First-principles data

Formula; Symmetry; Case; Theory; Surface energy [J/m2]
monoclinic nickel diphosphide(100) slab; -; nonmagnetic calculation; r²SCAN; 0.94
monoclinic indium gallium oxide In2Ga3O7(001) slab; P2_1/m; -; r²SCAN; 0.12